DFT results

compound; space group; system; theory; remark; result
Li4AgInPb2; R-3m; -; LDA (VWN); -; density of states within about 0.2 eV of the Fermi level 0.326 states/eV per atom
B₄V₃; #71; -; optB88-vdW; -; density of states within about 0.2 eV of the Fermi level 0.429 states/eV per atom
Hg2Ga2Se3Te; P3m1; -; PBE+D3(BJ); -; density of states within about 0.2 eV of the Fermi level 0.451 states/eV per atom
N₂TaZr; #156; under 6 GPa; LAK; -; "density of states within about 0.2 eV of the Fermi level 0.677 states/eV per atom; mean Fermi velocity 2.981 10⁵ m/s"
B2 CuTi; -; -; DFT (PBEsol); -; "density of states within about 0.2 eV of the Fermi level 0.891 states/eV per atom; mean Fermi velocity 2.829 10⁵ m/s; spin polarisation near the Fermi level -2.34 %; largest spin moment on one atom 0.550 μB"
α-Ga; -; ε_biax = -2.4% in the (001) plane; RPBE; -; "density of states within about 0.2 eV of the Fermi level 0.228 states/eV per atom; energy relative to the unstrained cell 6.135 meV/atom; mean in-plane stress, positive in tension -2.108 GPa"
N₂SnV; #166; -; DFT (PBEsol); -; "density of states within about 0.2 eV of the Fermi level 0.362 states/eV per atom; mean Fermi velocity 4.620 10⁵ m/s"
V2Se5; I4/mmm; at 4 GPa; DFT (PBEsol); -; density of states within about 0.2 eV of the Fermi level 0.693 states/eV per atom
TiMoSe3Te; -; sheet; DFT (PBEsol); -; density of states within about 0.2 eV of the Fermi level 0.573 states/eV per atom
HfWN2; P-6m2; +6.75% shear strain between [0001] and [11-20]; DFT (PBE); -; "density of states within about 0.2 eV of the Fermi level 0.167 states/eV per atom; mean Fermi velocity 2.554 10⁵ m/s; energy relative to the unstrained cell 27.74 meV/atom; shear stress 11.57 GPa"
Co₃GeSi₂Ti₃; #174; -1.2% uniaxial deformation along [1-100]; DFT (PBEsol); -; density of states within about 0.2 eV of the Fermi level 0.711 states/eV per atom
zinc blende Sn₀.₅Ge₀.₅; -; ε_biax = -0.5% in the (110) plane; DFT-LDA; -; "density of states within about 0.2 eV of the Fermi level 0.042 states/eV per atom; energy relative to the unstrained cell 0.474 meV/atom; mean in-plane stress, positive in tension -0.547 GPa"
fcc Cu; -; ε_biax = -1% in the (001) plane; DFT (PBEsol); doubtful: the differences between the cells may be largely numerical noise or rounding; density of states within about 0.2 eV of the Fermi level 0.298 states/eV per atom
SnTeZr; #129; -; PBE+SOC; doubtful; density of states within about 0.2 eV of the Fermi level 0.222 states/eV per atom
CaLaLi4Ge4; C2/m; -; DFT (r2SCAN); -; density of states within about 0.2 eV of the Fermi level 0.288 states/eV per atom
MoS₆TaW; #156; ε_biax = +1.5% in the (0001) plane; rVV10; -; "density of states within about 0.2 eV of the Fermi level 0.289 states/eV per atom; energy relative to the unstrained cell 6.806 meV/atom; mean in-plane stress, positive in tension 3.706 GPa"
Zr2WTiSi4; Pm; -2.4% uniaxial strain along [100]; RPBE; -; density of states within about 0.2 eV of the Fermi level 0.563 states/eV per atom
ZrNbMo2N4; P2/m; -; DFT (r2SCAN); -; density of states within about 0.2 eV of the Fermi level 0.311 states/eV per atom
NaGaSe2; P-6m2; -; PBE+D3(BJ); -; density of states within about 0.2 eV of the Fermi level 0.539 states/eV per atom
ordered Hf₀.₅Zr₁.₅CN; #8; -; DFT (PBE); -; density of states within about 0.2 eV of the Fermi level 0.257 states/eV per atom
ordered TiNiGe₀.₅Si₁.₅; #6; using the Hf₂Ni₂GeSi₃ cell parameters; RPBE; -; density of states within about 0.2 eV of the Fermi level 0.646 states/eV per atom
Ti3NiSi4; Pmm2; -; DFT (PBE); -; density of states within about 0.2 eV of the Fermi level 0.562 states/eV per atom
bcc Ag; -; -; SCAN; doubtful; density of states within about 0.2 eV of the Fermi level 0.268 states/eV per atom
Nb2Mo2CO3; P3m1; on the lattice of Nb2Mo2CN3; vdW-DF; -; density of states within about 0.2 eV of the Fermi level 0.700 states/eV per atom
IrSi₂; #225; -2.4% uniaxial deformation along [001]; DFT (PBEsol); -; "density of states within about 0.2 eV of the Fermi level 0.338 states/eV per atom; mean Fermi velocity 8.124 10⁵ m/s; energy relative to the unstrained cell 0.567 meV/atom; uniaxial stress, positive in tension -0.858 GPa"
rock salt CV; #225; -; DFT-LDA; -; "density of states within about 0.2 eV of the Fermi level 0.547 states/eV per atom; mean Fermi velocity 4.767 10⁵ m/s"
CK₂SSn₂; #156; -; DFT (r2SCAN); -; density of states within about 0.2 eV of the Fermi level 0.667 states/eV per atom
In₃Pd₃Sn₂; #160; under 4 GPa; DFT (PBE); -; density of states within about 0.2 eV of the Fermi level 0.398 states/eV per atom
WMoN2; P3m1; +2.25% uniaxial strain along [0001], other dimensions held; DFT (r2SCAN); -; "density of states within about 0.2 eV of the Fermi level 0.665 states/eV per atom; energy relative to the unstrained cell 11.88 meV/atom; uniaxial stress, positive in tension 14.07 GPa"
AlMnMo; #107; -; DFT (PBE); -; "density of states within about 0.2 eV of the Fermi level 0.465 states/eV per atom; mean Fermi velocity 3.388 10⁵ m/s"
IrNi3Si4; Pm; -; MS2; -; density of states within about 0.2 eV of the Fermi level 0.261 states/eV per atom
PbHgSSe; P-6m2; -; r²SCAN+D3(BJ); -; density of states within about 0.2 eV of the Fermi level 0.160 states/eV per atom